Calculated properties

Calculations on SrVF6 in R-3m, #166 ((11-20) in-plane biaxial strain of +1%) with PBEsol yield a net magnetization of 0.12 μB/atom.

With MVS, we obtain for TiFe2Co2Au in Imm2, #44 (remark: doubtful) a net magnetization of 1.22 μB/atom.

With PBEsol, we obtain for FeCuO in P4/nmm, #129 (remark: not the ground state; doubtful) a net magnetization of 1.03 μB/atom.

With rVV10, we obtain for ZrV2S5Se in Cm, #8 a net magnetization of 0.23 μB/atom.